Simulation summary

1. S at the Σ9 (114)[1-10] symmetric tilt boundary in face-centred cubic Ir, interstitial segregant, 0.8 atoms/nm² of boundary: r2SCAN + Landauer transport (remark: this method missed its lab check on pure metals' clean boundaries; a lower structure may exist; may not be converged) specific resistance added to the clean boundary's 0.031 fΩ m², specific resistance 0.581 fΩ m², mean electron reflection probability 54.3 %, Landauer conductance per area 0.9345 ×10¹⁵ S/m²
2. hcp-Ru (21-31) twin boundary (solute: Si), taking the place of ruthenium atoms, 1.07 solute atoms per square nanometre: LAK + Landauer transport (remark: the same calculation in r2SCAN missed its lab check on pure metals' clean boundaries; may not be converged) specific resistance added to the clean boundary's 0.075 fΩ m², specific resistance 0.853 fΩ m², mean electron reflection probability 56.5 %, Landauer conductance per area 0.6618 ×10¹⁵ S/m²
3. Ta at the Σ7 (321)[-111] symmetric tilt grain boundary in fcc Rh, substituting for Rh, 3.7 solute atoms per nm²: r2SCAN + Landauer transport (remark: this method missed its lab check on pure metals' clean boundaries; may not be converged) specific resistance added to the clean boundary's 0.124 fΩ m², specific resistance 0.628 fΩ m², mean electron reflection probability 59.2 %, Landauer conductance per area 0.9431 ×10¹⁵ S/m²